Computed values

the second transition state in the aqueous cleavage of the Si-N bond of SiF3-NHBH2 (a cluster model of SiBN) by water, 3 further explicit waters, in pure water, associative path; at this point: 3 H transfers | ωB97M-V/SMD//B3LYP-D4 | Si–N(leaving group) Wiberg bond index: 0.54 | intrinsic atomic orbital partial charge on the central silicon atom: 1.99 e | net atomic charge of the leaving N from IAO population analysis: -0.93 e
Ir(111), with a quarter layer of O in fcc hollows (2×2), band of the skeletal bend at CH bonded to two C and Ru (mixed with the bend of CH bonded to two C and Ru; skeletal bend at Ru bonded to 10 C; the higher in wavenumber of 2 such; one mode per cell) at the reacting site after the step RuCp2 → C10H9Ru* + H* (RuCp2 dissociates at a C-H bond of a ring), slab model with a cell area of 1.0 nm² | r²SCAN+rVV10 (remark: not checked against measurements; the product may have lower forms) | per-cell infrared absorption intensity for light polarized normal to the surface: 0.0 km/mol
W on the Ni site at the (101) twin boundary in MnP-type NiSi, solute coverage 1.98 atoms/nm² | DFT (r2SCAN) (remark: a lower structure may exist) | minimum W–Si separation: 2.47 angstrom | minimum W–Ni separation: 2.62 angstrom | q_Bader(W solute): 0.24 e | segregation-induced normal expansion of the grain boundary, relative to the undecorated boundary: -0.01 angstrom
HCOOH* decomposition into HCO* and OH* on the Mo(321) surface carrying 1.8 acac groups per nm², 1.67 nm² cell, acac: acetylacetonate | rev-vdW-DF2 (remark: this method missed its lab check on clean surfaces' barriers; the layer has a lower arrangement that the search missed) | activation barrier relative to the adsorbed reactant: 0.27 eV | reverse reaction barrier with respect to separately adsorbed products: 2.09 eV
α-quartz SiO2(0001) with 9.7 geminal silanols per nm² after substituting Cl for 6.3 OH per nm², one impact of a neutral 25 eV Ar atom, incidence along the normal, b = 1.97 Å to Cl at height 2.7 Å above the top and b = 1.32 Å to H at height 1.7 Å above the top, aimed 0.1 Å from the highest Si atom, slab at 0 K | r²SCAN molecular dynamics (remark: the total energy wasn't well conserved; one trajectory, not a mean) | final Ek(remaining atoms) at t = 444 fs: 5.15 eV | final ΔE_pot (t = 444 fs): 5.09 eV | energy dissipated by the damping representing the surrounding solid by the end of the 444 fs run: 12.71 eV
Al on Sn's site in free-standing monolayer SnO | rev-vdW-DF2 | favored charge state with the Fermi energy at the gap centre: 1 e
reaction Ru(CH2CHCHCH2)(PhEt)* → Ru(PhEt)* + CH2CHCHCH2* on Ru(10-15) precovered with 5.9 NH per nm², 1.69 nm² cell, PhEt: ethylbenzene | RPBE//rev-vdW-DF2 (remark: the layer rearranges into a higher form than its reference, and a lower one may exist; the search may have missed a lower arrangement of the layer) | transition-state energy relative to the gas-phase reactant: 0.62 eV
short-circuited Mo(110)/ZrO2(001)/Mo(110) capacitor with a polar Pca2_1 film, 8 cation planes thick, bcc Mo strained to fit the film, abrupt single-domain model, polarization counted from cubic fluorite, with 1/2 O added and 1/2 H added for each outermost cation at its top interface, polarized away from the top interface | LDA on r²SCAN+rVV10 geometries (remark: not checked against measurements) | out-of-plane internal field E_int in the film (positive if parallel to the polarization): 0.7 MV/cm
surface reaction SiBr3I_ads → SiBr3_ads + I_ads on C54-type TiSi2(131) terminated by both Si and Ti atoms (axis convention a < b < c) | rev-vdW-DF2 (remark: not checked against measurements; an adsorbate has partly split) | surface reaction energy ΔE, each adsorbate in its own cell: -1.40 eV
B on Si's site near the interface of Si3N4 on Si(001), 3.8 Å into the Si from interface 1 | hybrid DFT (HSE06) (remark: one site in one model; shallow levels aren't counted) | stable charge q for EV ≤ EF ≤ EC of Si: -1 e
T-phase (P42/nmc) ZrO2 (101) film with 6 layers of metal ions and vacuum on both sides, 3.6 × 3.6 × 5.2 Å cell setting, bare surfaces, 2 Zr replaced by Dy in the topmost cation layer and 1 O removed from the slab per 45 Å² cell | LDA on r²SCAN+rVV10 geometries (remark: not checked against measurements) | solution energy per dysprosium atom from bixbyite Dy2O3, releasing monoclinic ZrO2: -0.641 eV per Dy | change in vacuum-level discontinuity on dopant incorporation (surface near the dopants minus remote surface): -0.46 eV
alpha-alumina, interstitial H adjacent to a Zr-for-Al substitution, charge -1, spin 1/2, about C1 symmetry, nucleus: Zr with 1 H at 1.77 Å and 6 O at 2.07 to 2.22 Å, part of the defect and with the most spin | DD-PBE0 on HSE06 geometries (remark: not checked against measurements) | ⁹¹Zr quadrupole coupling constant CQ: -48.0 MHz
extra hydrogen atom in an interstitial position near the boundary between HfO2 (amorphous) and WS2 (monolayer), 0.4 Å inside 1L WS2 from interface #2, 1 O neighbours at charge +1, 1 Hf neighbours at charge -1 | HSE06+D3(BJ) (remark: one site in one model; a metastable level; this method missed its lab check; includes rebonding) | Franck–Condon level for the 0 → -1 charge change, measured up from the VBM of monolayer WS2: 1.87 eV | E_rel (q: 0 → -1, after the vertical transition): 0.63 eV | Franck–Condon level for the -1 → 0 charge change, measured up from the VBM of monolayer WS2: 0.22 eV | E_rel (q: -1 → 0, after the vertical transition): 1.03 eV | ΔQ (0/-1): 5.2 amu^½ Å
(100) facet of δ-ZnCl2, reaction Zn(tfac)2* → Zn vacancy + Zn(tfac)2(g) (tfac = trifluoroacetylacetonate) at a top Zn atom (originally bonded to 4 Cl), in-plane supercell area: 1.82 nm2 | r²SCAN+rVV10 (remark: not checked against measurements; a state may be metastable) | E_des of the etch product: 1.84 eV
adsorbed Si2Cl6 on iPr-dad-precovered (0.6 nm⁻²) Co/Si-terminated CoSi(100), 1.56 nm² cell, iPr-dad: 1,4-diisopropyl-1,4-diazabutadiene | r²SCAN+rVV10//rev-vdW-DF2 (remark: the same calculation in rev-vdW-DF2 missed its lab check on clean surfaces; an adsorbed state may be short-lived; the slab's lower magnetic state isn't used) | adsorption energy, with more negative values meaning stronger binding: -1.61 eV
ScF3(100) at its fivefold site, reaction Sc(tfac)3* → Sc vacancy + Sc(tfac)3(g) (tfac = trifluoroacetylacetonate) at a top Sc atom (originally bonded to 5 F), 1.62 nm² cell | rev-vdW-DF2//r²SCAN+rVV10 (remark: not checked against measurements; a state may be metastable; crowded by its periodic images; includes a rearrangement of the surface; the vacancy's form may be peculiar to r2SCAN+rVV10) | E_des of the etch product: 2.45 eV
K atom inserted into amorphous Y2O3, q = +1 e, Fermi level in mid-gap, arithmetic mean over the global-minimum sites of the cells | r²SCAN+rVV10 on r²SCAN geometries (remark: not checked against measurements; a learned potential made the glass; the glass settled further in some cells) | insertion energy relative to bulk K: -0.57 eV | solution energy relative to a free K atom: -1.48 eV
Ga-Zn-O in the amorphous phase (Ga:Zn at. ratio 1:1), Ga atom (with a share of the trapped electrons; neighbours O at 1.88 and 1.92 Å; H at 1.69 Å; nearest metal Ga at 2.47 Å; 1.09 Å from the defect) at an O vacancy holding one H (charge -1; as H on metal; the missing O was bonded to 2 Ga and 2 Zn; nearest metals Ga at 1.1 Å, Ga at 1.7 Å, Zn at 2.3 Å, Zn at 2.4 Å and Zn at 3.5 Å) | DFT (r2SCAN) (remark: such values missed their lab check; a learned potential made the glass; metals trap two of the electrons) | gallium-71 quadrupolar coupling C_Q: 12.7 MHz | quadrupolar asymmetry parameter ηQ: 0.50
Sb_Ge at a Ge dangling bond with two Ge and one O back-bonds near the Ge(001)/GeO2 interface, 0.8 Å from interface 1 on the Ge side | hybrid DFT (HSE06) (remark: one site in one model; one charge is only metastable; this method missed its lab check) | ε(+1/0) − E_VBM, Ge: -1.27 eV
outward diffusion of H at the Al-terminated θ-CuAl2(001) surface, the most weakly bound atom of an adsorbed layer of 9.6 H atoms/nm² (7 per cell), with the others left on the surface, from its most stable site 2.15 to 5 Å deep to that up to 2.15 Å deep | BEEF-vdW on rescaled rev-vdW-DF2 geometries (remark: not checked against measurements; a lower minimum on the inner side makes the barrier from there higher; the saddle leads to a state with another adatom moved; not the effective barrier, as the route passes a lower minimum that would trap the atom) | energy of the saddle point relative to the starting site, without zero-point energy: 0.33 eV
Ga-Zn-O in the amorphous phase (Ga:Zn at. ratio 1:2), Zn atom (bonded to 4 O; 3.60 Å from the defect) at interstitial H (charge +1; as a hydroxyl; nearest metals Zn at 2.4 Å, Ga at 2.4 Å, Zn at 2.5 Å, Zn at 2.7 Å and Ga at 2.9 Å) | HSE06 on r²SCAN geometries (remark: such values missed their lab check; a learned potential made the glass) | ⁶⁷Zn C_Q: 25.0 MHz
gas-phase dissociation Co(CO)(NO)(thf) → Co(NO)(thf) + CO, thf: tetrahydrofuran | PBE0-D3(BJ)//ωB97X-D3(BJ) (remark: not checked against measurements) | ΔE_diss(0 K): 1.57 eV
Ge(100)-(2×1), with one Cl on each dimer atom, etch step (*Ge)2(*GeCl)GeCl + MeOH(g) → (*Ge)2(*GeCl)Ge(OCH3) + HCl(g) (MeOH replacing Cl), 1.28 nm² cell | RPBE//r²SCAN+rVV10 (remark: r2SCAN+rVV10 missed its lab check on barriers; the saddle may be that of another motion) | Ea (from the adsorbed state): 0.72 eV | backward activation energy Ea,b (adsorbed products as reference): 0.43 eV
TiN/o-Hf0.5Zr0.5O2/TiN stack in short circuit ((001)-oriented Pca2_1 film, Ti-terminated (111) electrodes), 8 cation planes thick, ordered alloy, rock-salt TiN strained to fit the film, abrupt single-domain model, polarization counted from cubic fluorite, with Nb in place of all the outermost cations and 1/2 O added for each outermost cation at its top interface, polarized toward the top interface | HSE06 band edges on the r²SCAN+rVV10 line-up (remark: this method missed its lab check) | Schottky barrier for electrons ΦBn (P away from the contact): 1.40 eV | electron barrier Φe at the interface with positive bound polarization charge: 1.75 eV | Φp (P pointing away from the interface): 4.37 eV | Φp (P pointing toward the interface): 4.02 eV
InGaZnO4 (amorphous), In atom (bonded to 6 O; 3.23 Å from the defect) at an O vacancy with one H 4.1 Å away (charge -1; as H on metal; the missing O was bonded to 2 Ga and 1 Zn; the metals nearest to the vacant site are In at 2.0 Å, In at 2.1 Å, In at 2.4 Å, Ga at 2.8 Å and Ga at 3.5 Å) | DFT (r2SCAN) (remark: such values missed their lab check, which had only other elements; a learned potential made the glass; it may ionize in a larger cell; metals trap two of the electrons, and in HSE06 such forms are almost never as stable as charge +1) | nuclear quadrupole interaction constant C_Q(¹¹⁵In): 169 MHz | quadrupolar asymmetry parameter ηQ: 0.72
cubic silicon (Fd-3m, #227), Si-site Se impurity at the 90-degree Shockley partial dislocation, Burgers vector 1/6⟨112⟩, line along ⟨110⟩, glide plane (111), core structure: glide set, with the single-period reconstruction, one defect per 15.4 Å of line | DFT (r2SCAN) (remark: this method missed its lab check; the clean core has a lower form, which was corrected for) | Eb to the dislocation (Eb > 0 attractive), EF at midgap, q_core = 0, q_bulk = +1: 1.26 eV | defect–dislocation interaction energy at defect charge q = +1, with attraction counted as positive: 1.07 eV | defect–dislocation interaction energy at defect charge q = 0, with attraction counted as positive: 1.46 eV
a-In–Ga–Zn–O with cation ratio In:Ga:Zn = 1:3:2, In atom (bonded to 5 O and 1 H; to 6 O without the defect; 2.03 Å from the defect) at an O vacancy holding one H (charge +1; as H on metal; the missing O was bonded to 2 In, 1 Ga and 1 Zn; nearest metals In at 2.0 Å, Zn at 2.1 Å, In at 2.4 Å, Ga at 3.0 Å and Ga at 3.3 Å) | LAK on r²SCAN geometries (remark: such values missed their lab check, which had only other elements; a learned potential made the glass) | nuclear quadrupole interaction constant C_Q(¹¹⁵In): 148 MHz
SiH3N(CH3)2(g) + H2O2(g) → SiH2(N(CH3)2)(OOH)(g) + H2(g) | ωB97X-D3(BJ) | entropy of reaction at 298 K and 1 bar: -47.6 J/(mol K) | zero-point energy difference (products minus reactants): -15.0 kJ mol⁻¹
planar-constrained hexagonal h-Zn0.67Mg0.33O with 4.17% of the cations replaced by Sr, fully relaxed, single Zn30Mg16Sr2O48 SQS | DFT (LDA) (remark: not checked against measurements) | E − Ewz: 60.0 meV per formula unit
c-indium oxide, Au-for-In substitution, In site, CN = 6 (O), d_avg = 2.19 Å, M = 1 μB (q = +1), 0 μB (q = 0), metastable at q = +1 | HISS + one-dimensional multiphonon theory with HSE06 coupling (remark: one charge is never the lowest (negative U); other routes probably dominate; such values missed their lab check badly, and real capture can be far faster) | direct multiphonon electron capture cross-section at 300 K, charge state +1: 1.5e-16 cm²
Ge3N4 (P63/m), β-Si3N4-type structure, in shear on (0001) along [-12-10], other stresses relaxed | DFT (r2SCAN) | d(Ge–N) of the most stretched bond at shear strain γ = 0%: 1.836 angstrom | d(Ge–N) of the most stretched bond at shear strain γ = 1.4%: 1.836 angstrom | d(Ge–N) of the most stretched bond at shear strain γ = 3.5%: 1.837 angstrom | d(Ge–N) of the most stretched bond at shear strain γ = 7%: 1.839 angstrom | d(Ge–N) of the most stretched bond at shear strain γ = 10.5%: 1.841 angstrom | d(Ge–N) of the most stretched bond at shear strain γ = 14%: 1.847 angstrom
amorphous-phase AlOF, ligand transfer F* + Zn(C2H5)2 → C2H5* + ZnF(C2H5), which hands C2H5 to a top Al atom (originally bonded to 4 F and 2 O), in-plane supercell area: 1.39 nm2 | r²SCAN+rVV10 (remark: one site of one small amorphous model; the starting site has a lower form) | q_Bader(F, reacting atom) at the TS: -0.90 e | q_Bader(Zn, reacting atom) at the TS: 1.08 e | q_Bader(C, reacting atom) at the TS: -0.72 e